PBE0-D3(BJ)/SMD//B3LYP-D4 predicts that Sn–O bond cleavage in Sn(OH)-OSnOH (a cluster model of SnO) by H3PO4 in aqueous solution (3 further explicit waters, etchant at 1 mol/L, a path on which the metal first binds the new group) (remark: this method missed its lab check; rough, as its top isn't a saddle; the metal has fewer neighbors than in many solids, so may react far more easily than its film; the metal may hold too few waters; ωB97M-V's barriers on metals are below measured ones; forms with a further bridge, which can be much lower, were left out) has an overall free-energy barrier ΔG‡ (25 °C, largest climb from the reactants or any earlier minimum) of 24.3 kJ mol⁻¹ and a common logarithm of the transition-state theory (TST) rate per bond per second in 1 molar etchant at 25 °C of 8.5. RPBE//rev-vdW-DF2 predicts that the reaction Ru(EtCp)2* → Ru(EtCp)* + (EtCp)* on Ru(10-15) precovered with 5.9 NH per nm² (1.69 nm² cell) (remark: the barrier may be too high, as the path starts above the reactants' lowest state; the layer rearranges into a higher form than its reference, and a lower one may exist; the search may have missed a lower arrangement of the layer) has a transition-state level on the energy profile, with the gas-phase reactant as zero of 2.18 eV and a transition-state destabilisation relative to the clean surface, both energies referenced to the gas (positive = less stable) of 1.89 eV. DFT (r2SCAN) predicts that an O atom (bonded to 2 In and 2 Zn; 2.74 Å from the defect) at an O vacancy with one H 3.4 Å away (charge -1; as H on metal; the missing O was bonded to 2 In, 1 Ga and 1 Zn; the metals nearest to the vacant site are In at 1.9 Å, In at 1.9 Å, In at 2.5 Å, Zn at 2.5 Å and Ga at 3.3 Å) in amorphous In-Ga-Zn oxide (In:Ga:Zn = 3:1:1) (remark: not checked against measurements; a learned potential made the glass; metals trap two of the electrons, and in HSE06 such forms are almost never as stable as charge +1; without the cell's charged background, about 0.2 eV higher per unit of positive charge; with the core hole its sign may differ) has a ΔEB(O 1s, initial state) with respect to the pristine-film O average of 0.18 eV and an O 1s BE shift (initial state only, same atom, defective minus pristine) of 0.11 eV. ωB97M-V//ωB97X-D3(BJ) gives gaseous Cu(nacnac)(PF3) (name: (N,N'-dimethyl-2,4-pentanediiminato)(trifluorophosphine)copper) a P 3p character of the excess-electron orbital in the relaxed anion of 63 %, a F 2p character of the excess-electron orbital in the relaxed anion of 20 %, a Cu 3d character of the excess-electron orbital in the relaxed anion of 6 % and an rms radius of the anion orbital holding the extra electron after geometry relaxation of 1.8 Å. r2SCAN with HSE06 band edges gives a Br dopant on an O site in ferroelectric LiNbO3 (R3c, #161) (with the pure elements as reservoirs) (remark: not checked against measurements) a formation energy with the Fermi level at midgap of 3.46 eV and a ground-state defect charge for EF − EV = Eg/2 of 1 e. PBEsol at r2SCAN's lattice gives interstitial P in zinc-blende InP (F-43m) (charge +1, Cs symmetry, local vibrational mode: the 3rd highest of 7 found about its light atoms, mostly of atoms other than the defect's P) a harmonic vibrational frequency (64-site supercell, single k-point) of 360 cm^-1. vdW-DF2 gives O3 adsorbed on Pt(111), with a quarter layer of O in fcc hollows (2×2) (coverage 0.94 per nm², intact) (remark: not checked against measurements; at best metastable, as a reacted form is lower in r2SCAN+rVV10; a bond of the surface opens) an adsorbate binding energy Eb (more negative = stronger binding) of -1.26 eV. rev-vdW-DF2 predicts that the band of the antisymmetric Hf-O stretch of OH bonded to two Hf (mixed with the symmetric Hf-O stretch of OH bonded to two Hf; Hf-O stretch of OH bonded to two Hf; 2 modes per cell) at the reacting site after the step O-H* + O-HfCl3* → (O)2HfCl2* + HCl (earlier: HfCl4 binds at O-H and loses Cl as HCl; one surface proton had also moved) on HfO2(001) (monoclinic, hydroxylated, 7.6 bridging OH/nm²) (1.1 nm² cell) (remark: such values missed their lab check in r2SCAN+rVV10; the product may have lower forms; less sure, as it couples to atoms that were held) has an intensity-weighted average harmonic wavenumber of 512 cm^-1. HSE06 on r2SCAN geometries predicts that a Ga atom (bonded to 5 O at 1.90 to 1.99 Å) in amorphous Ga-Zn oxide (Ga:Zn = 1:1) (defect-free, quenched sample 4) (remark: such values missed their lab check; a learned potential made the glass) has a ⁷¹Ga quadrupolar coupling constant C_Q of 15.9 MHz. ωB97M-V/SMD//B3LYP-D4 with no outer waters predicts that aqueous [Zn(C5H7O2)2(H2O)2] (octahedral, singlet, ligand bound by 4 carbonyl O; ligand, in any protonation state: acetylacetonate) has a lowest Wiberg bond order from Zn to the ligand's carbonyl O of 0.12, a highest Wiberg bond order from Zn to the ligand's carbonyl O of 0.14 and a WBI(Zn–OH₂) of 0.08. r2SCAN+rVV10 predicts that a freestanding (011)-oriented Hf0.5Zr0.5O2 thin film 12 cation layers thick, cut from the ferroelectric orthorhombic Pca2_1 phase (polar axis c, Hf and Zr in alternate planes, bare) (remark: not checked against measurements; it may have no barrier to the lower form; only metastable) has a mean d(M–O_2c) at the P⁻ surface of 2.00 Å, a Bader charge averaged over O atoms bound to 2 cations on the face with negative polarization charge of -1.25 e, a mean d(M–O_3c) at the P⁻ surface of 2.12 Å and a Bader charge averaged over O atoms bound to 3 cations on the face with negative polarization charge of -1.31 e. DFT (r2SCAN) gives cleavage through a sheet of Mn on Cu sites in the (111) plane of Cu (Fm-3m) (18.09 Mn per nm² or 1 per primitive cell of the plane, neutral cell, cut between atomic planes 2.06 Å apart) a largest local moment μ_max for a cleavage gap opened by 0.25 Å without relaxation of 3.37 μB, a largest local moment μ_max for a cleavage gap opened by 0.45 Å without relaxation of 3.42 μB, a largest local moment μ_max for a cleavage gap opened by 0.5 Å without relaxation of 3.42 μB, a largest local moment μ_max for a cleavage gap opened by 0.65 Å without relaxation of 3.45 μB, a largest local moment μ_max for a cleavage gap opened by 0.9 Å without relaxation of 3.47 μB and a largest local moment μ_max for a cleavage gap opened by 1.4 Å without relaxation of 3.51 μB. B3LYP-D4/C-PCM gives NbO(OH)2-ONbO(OH)2 (Nb2O5 cluster model) + HF + H3O⁺ at TS1 of aqueous Nb-O bond cleavage (3 further explicit waters, etchant at 1 mol/L, its parts already together, a path on which the metal first binds the new group; at this point: Nb-F forms and H transfer) a magnitude of the imaginary vibrational frequency of 70 cm^-1, an internuclear distance of the nascent Nb–F bond of 2.739 Å and an angle θ between the incipient bond and the bond to the leaving group (LG) of 76 deg. B3LYP-D4/C-PCM predicts that the second transition state in the aqueous oxidation of the Ge-Ge bond of Ge(GeH3)2(OH)-GeH3 (a cluster model of germanium) by peracetic acid with HF (3 further explicit waters, etchant at 1 mol/L, its parts already together, multistep oxidation; at this point: 2 Ge-O bonds form, Ge-Ge breaks and O-O breaks) has a Ge–Ge distance to the leaving group of 2.570 Å, a magnitude of the imaginary vibrational frequency of 507 cm^-1, an internuclear distance of the nascent Ge–O bond of 3.126 Å and an angle θ between the incipient bond and the bond to the leaving group (LG) of 94 deg. harmonic transition-state theory on RPBE//rev-vdW-DF2 predicts that CH3C(CH)CH3* → CH3C(C)CH3* + H* on the Si-terminated Mo5Si3(110) surface has a log10(k1/s⁻¹), forward step, T = 200 °C of 5.3, a log10(k1/s⁻¹), forward step, T = 300 °C of 6.8, a log10(k1/s⁻¹), forward step, T = 400 °C of 7.9 and a log10 of the reverse rate constant in s⁻¹ at 300 °C, per site at unit coverages of 3.9. DFT (r2SCAN) gives an O atom (bonded to 1 In, 1 Ga and 1 Zn; 2.96 Å from the defect) at an O vacancy (charge +2; the missing O was bonded to 3 In; nearest metals In at 2.0 Å, In at 2.3 Å, In at 2.4 Å, Ga at 3.1 Å and Ga at 3.4 Å) in amorphous oxide with a metal composition of In:Ga:Zn = 3:2:1 (remark: not checked against measurements; a learned potential made the glass; without the cell's charged background, about 0.2 eV higher per unit of positive charge; with the core hole its sign may differ) a ΔEB(O 1s, initial state) with respect to the pristine-film O average of -0.19 eV and an O 1s BE shift (initial state only, same atom, defective minus pristine) of 0.09 eV. rev-vdW-DF2 predicts that the band of the in-plane vibration of H bonded to three Mo (mixed with the up-and-down vibration of H bonded to three Mo; 2 modes per cell) at the reacting site after the step Me* → CH2* + H* (earlier: Me is adsorbed alone) on bare Mo(110) (1.1 nm² cell) (remark: such values missed their lab check in r2SCAN+rVV10; the product may have lower forms) has an intensity-weighted average harmonic wavenumber of 792 cm^-1. DFT (r2SCAN) gives Ga on Al's site next to Hf on Al's site in α-Al2O3 (R-3c) (charge -1) an average partial charge from Bader analysis of 3 oxygen atoms 1.9 Å away from the defect center of -1.54 e, an average partial charge from Bader analysis of 3 oxygen atoms 2.7 Å away from the defect center of -1.59 e, an average partial charge from Bader analysis of 2 aluminum atoms 2.9 Å away from the defect center of 2.52 e, an average partial charge from Bader analysis of 3 oxygen atoms 3.1 Å away from the defect center of -1.61 e and an average partial charge from Bader analysis of 3 aluminum atoms 3.1 Å away from the defect center of 2.52 e. DFT (r2SCAN) gives an In atom (neighbours O at 2.10, 2.10 and 2.12 Å; H at 1.87 and 1.89 Å; nearest metal In at 3.15 Å; 1.7 Å from the defect) at an O vacancy holding two H (charge 0; as two H on metals; the missing O was bonded to 4 In; nearest metals In at 1.7 Å, In at 2.4 Å, In at 2.4 Å, In at 2.8 Å and Zn at 3.7 Å) in amorphous indium-zinc oxide (2:1 In:Zn) (remark: such values missed their lab check, which had only other elements; a learned potential made the glass; includes a lasting rearrangement of the glass) a ¹¹⁵In quadrupolar coupling constant C_Q of -111 MHz and a ηQ of 0.59. RPBE gives orthorhombic CaNiIn4 (Cmcm, #63) (remark: not checked against measurements) a ballistic conductance per unit area across the (001) plane of 0.447 ×10¹⁵ S/m², a ballistic conductance per unit area across the (100) plane of 0.514 ×10¹⁵ S/m², a ballistic conductance per unit area across the (010) plane of 0.393 ×10¹⁵ S/m², a ballistic conductance per unit area across the (110) plane of 0.513 ×10¹⁵ S/m², a ballistic conductance per unit area across the (101) plane of 0.493 ×10¹⁵ S/m² and a ballistic conductance per unit area across the (011) plane of 0.453 ×10¹⁵ S/m². DD-RSH-CAM gives a C dopant on a Bi site in monoclinic BiSbTe3 (P2/m, #10) (an ordered alloy) (remark: an unsure finite-size correction; spin-orbit coupling matters here, and is left out; a charge may not be stable; this method missed its lab check) a (0/+) level relative to the valence band maximum of 0.17 eV, a donor ionization energy (0/+) of 0.30 eV, an acceptor ionization energy (-/0) of 0.32 eV and a (-/0) level's depth below the conduction band minimum of 0.15 eV. optB88-vdW on rev-vdW-DF2 geometries gives an ordered monolayer of the phosphonic acid C12H27O3P (R-PO(OH)2 → RPO3H* + H*, R = dodecyl, H* on a surface anion) on bare β-Ga2O3(010) (2.91 molecules per nm², 2 per cell) (remark: not checked against measurements; the uncoated surface has a lower, rebuilt form; protons moved, so the layer isn't quite the equation's product; includes a rearrangement of the surface) a per-molecule reaction energy ΔEr (from the uncoated surface and gaseous reactant, ΔEr < 0 favorable) of -5.18 eV. ωB97M-V/C-PCM//B3LYP-D4 predicts that Si–O bond cleavage in the titanium silicate cluster model SiF3–OTi(OH)3 by F⁻ in aqueous solution (3 further explicit waters, etchant at 1 mol/L, associative path) (remark: this method missed its lab check; includes the metal's uptake of water; the metal may hold too few waters; forms with a further bridge, which can be much lower, were left out) has a Gibbs free energy change for forming the third intermediate (adduct) from the isolated reactants at 25 °C of -26.2 kJ mol⁻¹, a ΔG(isolated reactants → Si–O cleavage TS4) at 25 °C of 18.6 kJ mol⁻¹ and a free energy of the product complex with respect to the isolated reactants at 25 °C of -14.2 kJ mol⁻¹. r2SCAN on r2SCAN+rVV10 geometries predicts that a surface Ti atom (bonded to 5 O and H, and to C of the adsorbate; 0.7 Å below the adsorbate-free surface's top heavy atom) beside intact adsorbed AlEt3 on bare (101) surface of anatase TiO2 (coverage 0.86 per nm²) (remark: at best metastable, as a reacted form is lower) has a ground-state QTAIM charge of Ti of 2.27 e. DFT (PBEsol) predicts that the Co_W substitutional defect at the (114) symmetric [1-10]-tilt grain boundary in C11b WSi2 (one solute atom per 0.82 nm²) (remark: not checked against measurements) has a ΔE_seg for the lowest-energy segregation site, bulk WSi2 substitutional reference (negative = attractive) of -1.82 eV. DFT (PBEsol) predicts that an individual Pt atom on the (0001) surface of Os (remark: the same calculation in r2SCAN+rVV10 missed its lab check on metal adatoms) has an adatom adsorption energy, E_ads = E(slab+atom) − E(slab) − E(atom) of -6.119 eV. r2SCAN on HSE06 geometries gives the F–F complex (F_O–F_O) in sinoite (Si2N2O) (charge -1, spin 1/2, about Cs symmetry, nucleus: F with 2 Si at 1.91 to 1.92 Å, part of the defect, 1.91 Å from the atom with the most spin) (remark: this charge is never the stable one; in a test radical the isotropic part was over 25% off the all-electron value) an isotropic ¹⁹F hyperfine coupling constant of 485 MHz and an anisotropic hf coupling A_aniso of ¹⁹F (A∥ = A_iso + 2A_aniso) of 145 MHz. HSE06 at r2SCAN's lattice predicts that the C–La complex (C_O–La_Zr) in monoclinic ZrO2 (charge -1, at a 4-fold site of O, C1 symmetry) has a length of the defect's C-O bond of 1.518 Å. ωB97X-D3(BJ) predicts that the first-order saddle point along the gas-phase abstraction path from WO2Cl2 + SiCl3 to WO2Cl + SiCl4 (doublet path) has a magnitude of the imaginary vibrational frequency of 50 cm^-1, a W–Si distance for the extra bond between the two reactants of 2.78 Å, a W-Si Mayer bond order (extra bond between the reactants) of 0.42, a sum of Hirshfeld charges on the atoms of the first reactant of -0.13 e and a summed atomic spin populations Σρ_spin of the reactant 1 fragment of 0.67. DFT (r2SCAN) gives a Ca dopant on an Al site in hexagonal Ta2AlC (P63/mmc, #194) (remark: not checked against measurements) a Ca impurity formation energy, referenced to bulk Ca and bulk Al of 2.73 eV. PBEsol on HSE06 geometries gives a Pb dopant on a Ga site in GaN (charge 0, spin 1/2, about C3v symmetry, nucleus: Ga with 4 N at 1.92 to 1.96 Å, 3.96 Å from the atom with the most spin, mean of 6 alike) (remark: the sign means little, as η is near 1) a CQ(⁶⁹Ga) of -5.71 MHz. DFT (PBEsol) predicts that randomly placed Zn atoms on Ru sites in cubic RuAl (Pm-3m, #221) (11.8 per 100 lattice sites, or 24% of the Ru sites) has a crystallographic density Dx of 7.39 g cm⁻³ and a ΔV/V0 vs. the defect-free crystal with equal site count (uncertainty ≥ 0.5 percentage points) of 1.9 %.